Calculated properties

With r²SCAN, we obtain for α-Ga2O3 (R-3c) doped with Hf on 1.56% of the Ga sites (6.5×10²⁰ cm⁻³) (neutral dopants in a periodic supercell, undoped r2SCAN lattice parameters, without SOC) (remark: not checked against measurements) a penetration of the Fermi level into the conduction band of the impurity-free host with as many electrons in a uniform positive background of 0.885 eV.
With HSE06, we obtain for an In vacancy near the interface of pseudomorphic In0.5Ga0.5As on InP(001) (2.2 Å into the In0.5Ga0.5As from interface 1, site bonded to 4 As) (remark: one site in one model; a metastable level; the defect moves or rebonds away from this site; this method missed its lab check) an E(+3/+2) − EV, with EV of In0.5Ga0.5As of 0.14 eV, a (+3/+2) charge transition level below the CBM of In0.5Ga0.5As of 0.37 eV, an E(+3/+2) − EV, with EV of InP of 0.60 eV and a (+3/+2) charge transition level below the CBM of InP of 0.72 eV.
With r²SCAN ΔSCF on HSE06 geometries, we obtain for a Hf atom (bonded to 6 O at 1.96 to 2.15 Å; 5.2 Å from the defect's centre; 1.3 Å into the amorphous HfO2 from the SiO2/HfO2 interface nearest the channel's lower face) at interstitial H (charge +1; 0.2 Å into the amorphous SiO2 from the SiO2/HfO2 interface nearest the channel's lower face) in a stack of HfO2/SiO2 on Si(110) (remark: atoms' shifts narrowly missed their lab check; one small model of the interface; a final state kept from drawing electrons into an empty level; the frozen core made Hf's shifts 21% too large in test molecules) a ΔBE(Hf 4f) vs. the interior mean of defect-free amorphous HfO2 of 0.07 eV.
With rev-vdW-DF2, we obtain for the splitting of surface-bound CH3CH2OH into surface-bound CH2CH2OH and one H adatom on Mo(110) with C6H5C2H5 preadsorbed at an areal density of 1.7 nm⁻² (1.75 nm² cell, PhEt: ethylbenzene) (remark: the search may have missed a lower arrangement of the layer) a length of the breaking C-H bond in the transition state of 1.49 Å, a ν‡ (magnitude of the imaginary frequency, fixed slab) of 1088 cm⁻¹, a net atomic Bader charges summed over the adsorbate in the transition state of -0.45 e and a ZPE(TS) − ZPE(reactant state) of -0.17 eV.
With r²SCAN with semicore states, we obtain for an In atom (bonded to 5 O at 2.07 to 2.44 Å) in a-InGaZnO (In:Ga:Zn = 4:1:1) (quenched structure 6, no defects) (remark: such values missed their lab check, which had only other elements; a learned potential made the glass) a ¹¹⁵In quadrupolar coupling constant C_Q of 189 MHz.
Calculations on an O atom (bonded to 1 In, 2 Ga and 1 Zn; to 1 In and 2 Ga without the defect; 2.90 Å from the defect) at interstitial H (charge -1; as a hydroxyl; nearest metals Zn at 2.3 Å, Zn at 2.4 Å, Zn at 2.6 Å, Ga at 2.8 Å and Ga at 3.5 Å) in amorphous In-Ga-Zn oxide (In:Ga:Zn = 1:2:1) with r²SCAN (remark: such values missed their lab check; a learned potential made the glass; metals trap two of the electrons, and in HSE06 such forms are almost never as stable as charge +1; includes a lasting rearrangement of the glass) yield an oxygen-17 quadrupolar coupling C_Q of -2.95 MHz and an EFG tensor asymmetry of 0.74.
Calculations on a surface O atom (bonded to 5 Mg, and to Cl of the adsorbate; 0.2 Å above the adsorbate-free surface's top heavy atom) beside intact adsorbed ClF3 on bare MgO(100) surface (at a coverage of 0.71/nm²) with r²SCAN+rVV10 (remark: at best metastable, as a reacted form is lower) yield a min. O-Mg bond distance of 2.20 Å, a maximum O–Mg bond length of 2.38 Å and a surface–adsorbate O–Cl bond length of 1.94 Å.
Calculations on CH3CH(CH3)OH* → CH3CH(CH3)O* + H* on Cp-precovered Rh(111) (1.9 Cp/nm²) (lateral cell area: 1.57 nm²) with harmonic transition-state theory on optB88-vdW//rev-vdW-DF2 (remark: the same calculation in rev-vdW-DF2 missed its lab check on clean surfaces' barriers; any barrier to entering the layer is left out; may be too fast, as any rise to the separated fragments isn't counted) yield a log10 of the reactive uptake coefficient at 300 °C, excluding site blocking by the layer of -0.9.
With ωB97M-V/SMD//B3LYP-D4, we obtain for the aqueous cleavage of the Si-O bond of Si(OH)3-OH by H2PO4⁻ (3 further explicit waters, etchant at 1 mol/L, associative path) (remark: this method missed its lab check; the change with temperature is unreliable) a log10 of the pseudo-first-order Eyring rate constant per bond in s⁻¹ at 160 °C and 1 mol/L etchant of 2.5.
Calculations on substitutional Al on an Ga site near the amorphous Al2O3/amorphous InGaZnO4 interface (layer: amorphous InGaZnO4, distance from interface 2: 0.3 Å, bonded atoms: 5 O) with TASK (remark: one site in one model; a metastable level in HSE06; the glass itself may hold the carrier; involves a charge at which the stack's own anions bond to each other; not converged with the cell's size; the same calculation in HSE06 missed its lab check) yield an Et − Ev (+2/+1), a-InGaZnO4 of 0.06 eV.
Calculations on the aqueous cleavage of the Ge-O bond of Ge(GeH3)3-OGeH3 (a cluster model of germanium's native oxide) by acid hydrolysis with H3O⁺ (plus 3 explicit H2O, etchant conc. 1 M, proceeding associatively) with LC-ωPBE-D3(BJ)/SMD//B3LYP-D4 (remark: this method missed its lab check; no saddle was found, so a constrained structure stands in for it) yield a ΔG of TS1 for Ge-O bond formation at 25 °C with respect to the separate reactants of 33.1 kJ mol⁻¹.
Calculations on the complex formed by F at the O position and F at the O position in zircon-type HfSiO4 (charge +1, spin 1/2, about C2 symmetry, nucleus: Hf with 8 O at 2.11 to 2.27 Å, 3.66 Å from the atom with the most spin, mean of 2 alike) with DD-PBE0 on HSE06 geometries (remark: this charge is never the stable one) yield a net spin within the atom's Voronoi cell of 0.005 electrons.
With one-shot HSE06 on r²SCAN+rVV10 orbitals and geometries, we obtain for a free-standing (100) film of 6 cation layers cut from antipolar orthorhombic (Pbca) ZrO2 (indexed on a 10.1 × 5.3 × 5.1 Å cell, with 2 HCl taken up on each face per 27 Å² cell) (remark: not checked against measurements; the bare film is only metastable) a reaction energy per HCl taken up by the bare film (negative if exothermic) of -1.609 eV.
Calculations on Ce:Hf0.5Zr0.5O2 in the antipolar Pbca phase, 6.25 cation% Ce (epitaxial constraint: polar phase (001), biaxial strain +3%, orientation of lowest energy for this phase, 1 SQS, Hf15Zr15Ce2O64) with PBEsol (remark: not checked against measurements) yield a shortest edge length of the pseudo-cubic unit cell of 4.910 Å, an intermediate axis length of the pseudocubic unit cell of 5.213 Å and a longest pseudocubic lattice constant of 5.418 Å.
With PBE0-D3(BJ) on r²SCAN+rVV10 geometries, we obtain for one Ar atom in Si-rich a-SiN:H with 13 at.% H (Si52N56H16 model) (at one cell's bottleneck, in a ring of 6 Si and 4 N atoms, centred 1.04 Å from the nearest atom of the undisturbed glass, closest contact Ar to Si 2.35 Å) (remark: not checked against measurements; the glass is a bond-switching model; bonds of the glass change) a bottleneck energy of the easiest permeation path through the glass, relative to the permeant in vacuum of 7.24 eV and a migration energy Em (deepest site to the peak of the lowest-barrier path across the glass) of 7.43 eV.
Calculations on a free-standing (101) slab, 2.96 nm thick, of HfAl3 [#139] (D0₂₂ structure, 33 atomic layers, Al-terminated on both faces with the cut 0.90 Å above the next Al layer) with PBEsol on rescaled r²SCAN geometries (remark: not checked against measurements; partly reconstructed from the ideal cut) yield an excess energy with respect to bulk at 0 K with metallic aluminum as the reference for surplus atoms of 0.114 eV per atom and a surface energy per nominal area at 0 K (excess atoms referenced to Al metal) of 1.59 J/m².